DFT results

the reaction N2O* → N2* + O* on Ir(111) precovered with 2.5 Me-amd per nm², 1.61 nm² cell, Me-amd: N,N'-dimethylacetamidinate by harmonic transition-state theory on r²SCAN+rVV10//rev-vdW-DF2 (remark: the same calculation in rev-vdW-DF2 missed its lab check on clean surfaces' barriers) → log10(k1/s⁻¹), forward step, T = 200 °C 12.6, log10(k1/s⁻¹), forward step, T = 300 °C 12.7, log10(k1/s⁻¹), forward step, T = 400 °C 12.8, log10 of the reverse rate constant in s⁻¹ at 300 °C, per site at unit coverages -4.9, log10 of the reactive sticking coefficient at 300 °C, neglecting site blocking by the layer 0.0
GaN (000-1) face covered with adsorbed hydrogen, neutral Be atom on Ga's site, 0.75 ML H coverage, 1.05 nm² surface cell by HSE06-D3(BJ)//r²SCAN+rVV10 (remark: r2SCAN+rVV10 missed its lab check; its electronic state is in doubt; may include the trapping of the dopant's carrier; the polar slab has an unscreened field) → segregation energy, 6th atomic layer → 2nd atomic layer (negative = favourable) -1.46 eV, segregation energy from the sixth to the fourth atomic layer, negative if favourable -0.62 eV
surface reaction CH3CH(CH3)OH(ad) → CH3CH(CH3)O(ad) + H(ad) on ethylbenzene-modified Mo(110) (1.7 molecules nm⁻²), 1.75 nm² cell, PhEt: ethylbenzene by harmonic transition-state theory on RPBE//rev-vdW-DF2 (remark: the search may have missed a lower arrangement of the layer; may be too fast, as any rise to the separated fragments isn't counted; the reactant is unbound in this method, so this means little) → log10(k1/s⁻¹), forward step, T = 200 °C 10.7, log10(k1/s⁻¹), forward step, T = 300 °C 11.1, log10(k1/s⁻¹), forward step, T = 400 °C 11.4
H2O impurity (one molecule, intact or as two OH) in amorphous 1:1:4 In-Ga-Zn oxide, Fermi level at the conduction band minimum, against water vapour by DD-PBE0 (remark: a learned potential made the glass; not checked against measurements, and a related check on crystals missed; without dispersion) → σ(E_f) over sites next to voids, molecular form, q = 0 0.42 eV
α-In2Se3-type AlInTe3 QL, atomic order Te-Al-Te-In-Te (bottom first), E(AbCaB) − E(polar, fourfold metal below), AbCaB with sixfold metals and centred middle anion in the polar cell by r²SCAN+rVV10 (remark: not checked against measurements) → ΔE relative to the polar phase 331.80 meV per 5-atom cell
the reaction Ni(tmeda)Cl2* + AlH3* → Ni(tmeda)Cl* + AlH3Cl* on Al-terminated Ni2Al3(10-11), tmeda: tetramethylethylenediamine by RPBE//rev-vdW-DF2 (remark: this method puts whole depositions too far uphill) → ΔE_rxn (species adsorbed separately) -0.73 eV
amorphous In-Ga-O with In:Ga = 2:1, In atom (bonded to 7 O; 3.94 Å from the defect) at an O vacancy (charge +2; the missing O was bonded to 4 In; nearest metals In at 2.3 Å, In at 2.3 Å, In at 2.5 Å, In at 2.7 Å and Ga at 3.8 Å) by LAK on r²SCAN geometries (remark: such values missed their lab check, which had only other elements; a learned potential made the glass) → ¹¹⁵In NQCC (C_Q) -266 MHz
Rh(CH2CHCH2)3* dissociation to Rh(CH2CHCH2)2(CH2CHCH)* + H* on H/Rh(211) with an initial coverage of 11.2 H atoms/nm², 1.78 nm² surface supercell by harmonic transition-state theory on RPBE//rev-vdW-DF2 (remark: only an estimate, as no saddle converged; may be too fast, as any rise to the separated fragments isn't counted; the reactant is unbound in this method, so this means little) → log10(k1/s⁻¹), forward step, T = 200 °C 9.3, log10(k1/s⁻¹), forward step, T = 300 °C 10.0, log10(k1/s⁻¹), forward step, T = 400 °C 10.6